O6Pb2TiZr (space group R3m, No. 160), point defect Re_Ti; hybrid DFT (HSE06) (remark: spin-orbit coupling matters here, and is left out; less sure for a partly filled d or f shell; a charge may not be stable; the host's gap is unsure); transition level above valence band (+2/+1) 1.99 eV; transition level below conduction band (+2/+1) 1.93 eV; transition level above valence band (+1/0) 2.15 eV; transition level below conduction band (+1/0) 1.77 eV
MgZnSe2 (space group P-4m2), H on Se's site, an ordered alloy; DD-RSH-CAM (remark: this method missed its lab check); transition level above valence band (+1/-1) 2.97 eV; transition level below conduction band (+1/-1) 0.79 eV
rock-salt PbSe (space group Fm-3m), Cl on Se's site; HSE06 + a hydrogenic model with r2SCAN's band mass (remark: spin-orbit coupling matters here, and is left out; this method missed its lab check); transition level above valence band (+1/0) 0.72 eV; transition level below conduction band (+1/0) 0.00 eV
corundum (Al2O3), C_O–H_i, net spin 1 μB at charge 0 and 0 μB at charge -1; DFT (r2SCAN) (remark: this method missed its lab check); transition level above valence band (0/-1) 2.94 eV; transition level below conduction band (0/-1) 4.21 eV
α-quartz GeO2 (space group P3121), Pd on Ge's site; hybrid DFT (HSE06) (remark: not converged with the cell's size; less sure for a partly filled d or f shell; the host's gap may be too narrow); transition level above valence band (+3/0) 1.51 eV; transition level below conduction band (+3/0) 4.08 eV
GaAl3P4 (space group P-43m), Pt on Ga's site, an ordered alloy; DD-RSH-CAM (remark: spin-orbit coupling matters here, and is left out; less sure for a partly filled d or f shell); transition level above valence band (+1/0) 0.67 eV; transition level below conduction band (+1/0) 1.79 eV; transition level above valence band (0/-1) 1.38 eV; transition level below conduction band (0/-1) 1.08 eV; transition level above valence band (-1/-2) 1.96 eV; transition level below conduction band (-1/-2) 0.50 eV
BN (space group F-43m), Ca on B's site; r2SCAN with HSE06 band edges + a polaron self-interaction correction (remark: may be too deep; the host's gap may be too narrow; not converged with the cell's size; this method missed its lab check); transition level above valence band (0/-1) 1.94 eV; transition level below conduction band (0/-1) 3.85 eV
monoclinic HfO2 (space group P21/c), Ba on Hf's site next to a vacancy of O, on the O site with 3 Hf neighbours at a mean 2.08 Å, net spin 0 μB at charge 0 and 1 μB at charge -1; DFT (r2SCAN) (remark: this method missed its lab check); transition level above valence band (0/-1) 3.90 eV; transition level below conduction band (0/-1) 0.68 eV
wurtzite CdS (space group P63mc), Au on Cd's site; DD-RSH-CAM (remark: spin-orbit coupling matters here, and is left out; less sure for a partly filled d or f shell; a lower state may be missing; this method missed its lab check); transition level above valence band (+2/0) 0.56 eV; transition level below conduction band (+2/0) 2.25 eV; transition level above valence band (0/-1) 1.23 eV; transition level below conduction band (0/-1) 1.58 eV
ordered Hf0.5Zr0.5O2 (space group Pc, No. 7), v_O–H_i, on the O site with 1 Hf + 2 Zr neighbours at a mean 2.11 Å, net spin 1 μB at charge -2 and 0 μB at charge -3; DD-r2SCAN (remark: the host itself traps this carrier about as well); transition level above valence band (-2/-3) 5.87 eV; transition level below conduction band (-2/-3) 0.46 eV
Al7BN8 (space group Cm, No. 8), point defect K_i, an ordered alloy; hybrid DFT (HSE06) (remark: a lower state may be missing; the guest may have taken a host atom's site; the carriers may be the host's own; the host's gap may be too narrow; this method missed its lab check); transition level above valence band (+1/0) 3.65 eV; transition level below conduction band (+1/0) 1.39 eV
CaF2 (space group Fm-3m, No. 225), point defect Au_Ca; hybrid DFT (HSE06) (remark: spin-orbit coupling matters here, and is left out; less sure for a partly filled d or f shell; the carriers may be the host's own; a charge may not be stable; the host's gap may be too narrow); transition level above valence band (+2/+1) 0.87 eV; transition level below conduction band (+2/+1) 8.58 eV